With PBE0-D3(BJ), we obtain for the gas-phase reaction Zr(MeCp)(NEt2)3 → Zr(MeCp)(NEt2)2 + NEt2 a Zr-N distance to the leaving ligand in the reactant of 2.079 Å, a total Wiberg-Mayer bond order to the leaving ligand of 0.89, a relaxed force constant of the bond that breaks of 251 N/m, a Bader charge on the leaving ligand in the reactant of -0.61 e and an electronic dissociation energy to unrelaxed fragments of 384 kJ/mol.
Calculations on the decomposition of chemisorbed or physisorbed H$_{2}$O to surface-bound OH and H on N/Ti-terminated TiN(100) with rev-vdW-DF2 (remark: this method missed its lab check) yield an activation barrier from the adsorbed reactant of 0.41 eV and an energy of the transition state relative to the gas-phase reactant of -0.20 eV.
Calculations on an O atom (bonded to 2 Si at 1.62 to 1.64 Å with an angle of 138°; 2.7 Å from the defect's centre; 0.5 Å into the Si from the interface) at interstitial H (charge +1; 2.5 Å into the Si from the interface) in a stack of Si(001) with an overlayer of SiO$_{2}$ (model 2) with HSE06 ΔSCF (remark: atoms' shifts narrowly missed their lab check; one small model of the interface; includes this model's interface dipole) yield a core-level O 1s binding-energy shift (relative to the mean line inside the amorphous SiO2 without the defect) of -0.60 eV.
Calculations on wurtzite AlN with Mg on 12.5% of the cation sites and Si on 12.5% of the cation sites (stress-free, one quasi-random Al36Mg6Si6N48 cell) with r²SCAN+rVV10 (remark: not checked against measurements) yield a lattice constant a of 3.114 Å and a lattice constant c of 4.981 Å.
Calculations on the Ta_Ti point defect 1.3 Å beneath the Al-terminated (110) surface of γ-TiAl (hkl relative to the axes of the 4-atom unit cell) with rev-vdW-DF2 yield a height of Ta above the clean surface's top atoms of -1.33 Å, a displacement of Ta from the lattice site of 0.02 Å, a distance from Ta to the nearest Al of 2.81 Å, a distance from Ta to the nearest Ti of 2.81 Å, a Bader charge of Ta of -0.68 e and a largest displacement of a host atom of 0.02 Å.
With rev-vdW-DF2, we obtain for TaI$_{4}$ adsorbed on the N-terminated (10-11) surface of ε-TaN (remark: some starts fell apart, so it may be short-lived) a shortest bond from adsorbate Ta to surface N of 2.00 Å, a shortest bond from adsorbate Ta to surface Ta of 2.80 Å, a shortest bond from adsorbate I to surface Ta of 2.82 Å and a longest Ta-I bond length within the adsorbate of 3.12 Å.
With harmonic transition-state theory on optB88-vdW//rev-vdW-DF2, we obtain for the conversion of adsorbed N$_{2}$H$_{4}$ to 2 NH$_{2}$ adsorbates on acac/Ru(0001) at a surface ligand density of 2.5 nm⁻² (1.59 nm² cell, acac: acetylacetonate) (remark: the same calculation in rev-vdW-DF2 missed its lab check on clean surfaces' barriers) a log10 of the forward rate constant in s⁻¹ (200 °C) of 7.7, a log10 of the forward rate constant in s⁻¹ (300 °C) of 8.8, a log10 of the forward rate constant in s⁻¹ (400 °C) of 9.5 and a log10 of the backward rate constant in s⁻¹ (300 °C, per site at unit coverages) of -1.9.
With ωB97M-V//ωB97X-D3(BJ), we obtain for gaseous WF6(NMe3) (name: hexafluoro(trimethylamine)tungsten) (remark: not checked against measurements) a vertical ionization energy of 11.25 eV, an adiabatic ionization energy (the cation is in loosely held pieces) of 7.98 eV, a vertical electron affinity of 1.77 eV, an adiabatic electron affinity (the anion is in loosely held pieces) of 2.90 eV and an anion vertical detachment energy (the anion is in loosely held pieces) of 3.89 eV.